Crystal; Space group; Case; Theory; Remark; Conduction band minimum below the vacuum level [eV]
C₆H₆CdN₁₀O₂S(102) slab; P1̄; top layer N, then C₂H₂N, from the bulk band edges; r2SCAN+rVV10; -; 3.1
K1 O2 Y1(0001) slab; R3̄m; top layer a half layer of K, then O, from the bulk band edges; DFT-HSE06; The ionisation energy lies outside the usual range, so it may be wrong; -3.4
Fe3 O8 Rh1 Zn2(011̄2) slab; R3̄m; top layer a half layer of Zn, then Fe₂O₄, from the bulk band edges; r2SCAN+U; -; 3.9
2H-BaNiO₃(112̄0) slab; P6₃/mmc; top layer O, then BaNiO, from the bulk band edges; DFT-HSE06; -; 3.8
O3 Pb1 Zr1(010) slab; Amm2; top layer O, then PbZrO, from the bulk band edges; DFT-HSE06; -; 0.9
C1 N2 Zn1(110) slab; I4̄2d; top layer N, then C, from the bulk band edges; DFT-r2SCAN; -; 3.0
hexagonal elpasolite Cs₂NaAlF₆(101̄1) slab; -; top layer 0.5 F (out of 3 F), then F, from the bulk band edges; DFT-r2SCAN; -; -0.3
N7 Sc1 Si4 Sr1(101̄0) slab; P6₃mc; top layer N, then SrSi (out of SrScSi), 2 N, Sc (out of SrScSi), 2 Si, 2 N and Si₂N₃, from the bulk band edges; DFT-HSE06; -; 0.5
RbH2PO3; P21/c; (100) surface, ending in H over HO, P (out of RbPO), half a plane of O, RbO (out of RbPO), H and O, from the bulk band edges; DFT-r2SCAN; -; -1.1
Pb3 Sn1 Te4(111) slab; P4/mmm; top layer a half layer of SnTe, then PbTe, from the bulk band edges; DFT-HSE06; -; 3.7
β-Al₂TiO₅(100) slab; -; top layer Al₂TiO₅, then Al₂TiO₅, from the bulk band edges; DFT-r2SCAN; -; 3.3
Co3 Cr4 O24 P6(010) slab; P1̄; top layer CrO₃, then P, from the bulk band edges; DFT-HSE06; -; 3.6
CaLaAl3O7; P21; (100) surface, ending in half a plane of La over Ca, from the bulk band edges; DFT-HSE06; -; -1.8
S4 Se4 Si1 V4(210) slab; F4̄3m; top layer Se (out of VSe), then S (out of SeS₂), V, SeS (out of SeS₂), V (out of VSe) and Si, from the bulk band edges; DFT-r2SCAN; -; 5.0
Br4 Cs2 Mn1(100) slab; Pnma; top layer Cs, then Br and Cs, from the bulk band edges; r2SCAN+U+rVV10; -; 1.1
K₂Ni(SO₄)₂·6H₂O(001) slab; P2₁/c; top layer H, then a half layer of H, OH, 2 O, KH and SO₂H, from the bulk band edges; DFT-HSE06; -; 1.1
Mg2 Ni1 O3(131) slab; C2/m; top layer Mg2 Ni1 O3, then Mg2 Ni1 O3, from the bulk band edges; DFT-HSE06; -; 0.4
Ag1 Nb2 P1 S10(100) slab; C2/c; top layer S, then 2 S, from the bulk band edges; DFT-HSE06; -; 3.5
Cu1 Ir1 S4 Sn1(100) slab; Imma; top layer a half layer of Sn, then S, from the bulk band edges; DFT-HSE06; -; 4.0
dolomite-type SrSn(BO₃)₂(0001) slab; -; top layer a half layer of Sr, then BO₃, from the bulk band edges; DFT-HSE06; -; -0.5
Cu1 Ga1 S1 Te1(101) slab; I2₁2₁2₁; top layer Cu, then S, from the bulk band edges; DFT-r2SCAN; -; 4.3
Co3InSnS2; R-3m; (01-12) surface, ending in S over 2 Co, from the bulk band edges; DFT-HSE06; -; 5.0
Be1 F4 Rb2(100) slab; Pnma; top layer Rb, then F, from the bulk band edges; DFT-HSE06; -; -0.8
Bi1 Te2(001) slab; C2/m; top layer Te, then Bi, from the bulk band edges; r2SCAN+rVV10; -; 4.2
LaAuOSe; Cmme; (111) surface, ending in half a plane of Au over Se, from the bulk band edges; DFT-r2SCAN; -; 3.9
Dy2 O6 S1(001) slab; C2/c; top layer Dy, then O, from the bulk band edges; DFT-HSE06; 4f levels left out; -0.6
Ag1 As1 O5 Zr1(110) slab; C2/c; top layer Ag (out of AgAs), then O, As (out of AgAs) and O, from the bulk band edges; DFT-r2SCAN; -; 3.8
Cu1 K1 Na1 O10 Si4(010) slab; P1̄; top layer O, then O, from the bulk band edges; DFT-r2SCAN; -; 3.1
HfTi2Pd4Sb4; I-42m; (101) surface, ending in half a plane of Sb over Pd, from the bulk band edges; DFT-HSE06; -; 3.8
half-Heusler TbNiSb(100) slab; F4̄3m; top layer a half layer of Ni, then TbSb, from the bulk band edges; DFT-HSE06; 4f levels left out; 3.3
Li4Sr3Si2N6; C2/m; (110) surface, ending in half a plane of Sr over N, from the bulk band edges; DFT-r2SCAN; -; -0.6
Mg2Cd3Se5; I-4m2; (1110) surface, ending in Mg2Cd3Se5 over Mg2Cd3Se5, from the bulk band edges; DFT-HSE06; -; 4.2